Simulation summary

PBEsol gives a tin-for-magnesium substitution (Sn_{Mg}) (8-fold site) in hexagonal Zn₃Mg₅ [P6₃/mcm] (1 of 20 replaced) a density of states within about 0.4 eV of the Fermi level of 0.354 states/eV per atom.
r2SCAN gives a neutral Xe interstitial in Y6RhIn2 [P-62m] (27-atom cell) a largest shift of a host atom of 1.380 Å.
r²SCAN+D3(BJ)-ATM predicts that monoclinic Sn₂CdMg₃O₈ [Pm] has a computed band gap of 2.99 eV.
SevenNet-l3i5 (machine-learned potential) predicts that monoclinic SrNaBO₃ [C2/m] has a bulk modulus of 72 GPa.
HSE06 predicts that a neutral Sn-on-Mg antisite in Mg2YSnN [P4/mmm] (30-atom cell) has a density of states within about 0.4 eV of the Fermi level of 0.089 states/eV per atom.
mBEEF predicts that a tetragonal ZrLaAs(100) slab [P4/nmm] (10.4 Å slab) has a work function of 3.24 eV.
PBEsol predicts that an orthorhombic Mg₂CaS₃(010) slab [Immm] (5.4 Å slab) has an ionization potential of 5.38 eV.
LDA gives a neutral mercury vacancy (V_{Hg}) (next to 1 Se and 3 Te) in trigonal Zn₂Hg₂SeTe₃ [P3m1] (supercell size: 32 atoms) a computed gap between filled and empty levels of 0.000 eV.
r2SCAN gives a tetragonal Sn₃YLa₄(101) slab [I4/mcm] (13.9 Å slab) a density of states within about 0.2 eV of the Fermi level of 1.062 states/eV per atom.
LDA gives a neutral C interstitial in Ti5Si3 [I4/mcm] (32-atom cell, Si-rich) (remark: doubtful: it includes the strain energy of another functional's geometry) a formation energy of -0.03 eV.
MACE-MPA-0 (machine-learned potential) predicts that the (100) surface of Cd5STe4 [Imm2] (6.7 Å film) has a surface energy of 0.19 J/m².
PBEsol predicts that triclinic Ag₂F₅ [P-1] has a lattice constant a of 5.918 Å, a lattice constant b of 5.929 Å and a lattice constant c of 7.445 Å.
r2SCAN predicts that a neutral oxygen vacancy (V_{O}) in cubic MgBa₃O [Pm-3m] (40-atom cell, μi = μi(pure element)) (remark: doubtful: it includes the strain energy of another functional's geometry) has a formation energy of 6.52 eV.
LDA predicts that RbScTe2 [R-3m] has a mean electron effective mass of 0.63 electron masses.
r2SCAN gives a neutral niobium vacancy (Vac_{Nb}) in cubic V₂Nb [Fd-3m] (in the niobium-rich limit, using a cell of 24 atoms) a formation energy of 5.57 eV.
vdW-DF2 gives a hexagonal Ga₃AuLa₃Ge₂(10-10) slab [P-62m] (12.6 Å slab) (remark: doubtful: it includes the strain energy of another functional's geometry) a surface energy of 0.59 J/m².
r2SCAN gives a zinc-for-arsenic substitution (Zn_{As}) (9-fold site) in hexagonal Rh₆CaAs₄ [P-6m2] (1 of 12 replaced) a substitution energy of 0.83 eV.
r2SCAN predicts that the (100) surface of HfNi2B2 [I4/mmm] (6.8 Å film) has a mean distance to the nearest neighbour of 2.027 Å, a distance between the film's outermost nuclei of 5.055 Å and a shortest distance between two atoms of 1.765 Å.
HSE06 predicts that a tetragonal ZrScMg(001) slab [P4/nmm] (13.4 Å slab) (remark: doubtful: it includes the strain energy of another functional's geometry) has a surface energy of 1.60 J/m².
PBEsol gives monoclinic ZnInLaTeSe₂ [Pm] a hole mass (harmonic mean over directions) of 0.725 m_e, a shear modulus (Hill average) of 15.09 GPa, a Young's modulus (Hill average) of 37.65 GPa, a highest zone-centre vibration of the computed cell of 206.3 cm⁻¹, an energy of mixing from LaInZnTe3 and LaInZnSe3 in the P21/m structure of -1.321 meV/atom and a Poisson's ratio (Hill average) of 0.248.
rev-vdW-DF2 predicts that orthorhombic MoWS₂Se₂ [Pmc2₁] has a formation energy of -0.81 eV per atom.
HISS gives a rhombohedral Pt₆Ba₂GeAs(11-20) slab [R-3m] (10.0 Å slab) a computed band gap of 0.00 eV.
PBEsol predicts that a tetragonal BiMnO₄(110) slab [I4₁/amd] (5.1 Å slab) has a largest spin moment on one atom of 1.467 μB.
N12 gives a sheet of CdGeBr4 [C2/m] (1 layer) (remark: doubtful: it includes the strain energy of another functional's geometry) a formation energy of -0.71 eV per atom.